First-principles data

At the TASK level, an O vacancy with 2 Al substituting for 2 adjacent Hf near the monoclinic HfO$_2$(001)/amorphous SiO$_2$ interface (located in the monoclinic-phase HfO$_2$, 0.2 Å off interface #1) (remark: one site in one model; includes a wider rearrangement of the stack; the same calculation in HSE06 missed its lab check) shows an E$_t$ − E$_V$ (-1/-2, m-HfO$_2$) of 4.44 eV.